{"formula": "Ga₂S₂Se quintuple layer of α-In₂Se₃ type (Se-Ga-S-Ga-S from the top)", "case": "AbBaC-stacked polar form on the polar form's lattice, the polar form being the one with its fourfold metal below", "xc": "LDA", "remark": "not checked against measurements", "total-energy difference E − E(polar) [meV per 5-atom cell]": 11.29}
{"formula": "HCl* on CsCl-structured RuSi(110), Ru/Si-terminated, precovered with 7.2 Cl nm⁻²", "case": "simulation cell of 0.97 nm² in the surface plane", "xc": "RPBE//rev-vdW-DF2", "remark": "the same calculation in rev-vdW-DF2 missed its lab check on clean surfaces; an adsorbed state may be short-lived", "adsorption energy (negative values indicate binding) [eV]": 0.16}